DFT results

When RhPtAlSi [P21, No. 4] is calculated with r²SCAN, the formation energy is -0.9 eV atom⁻¹.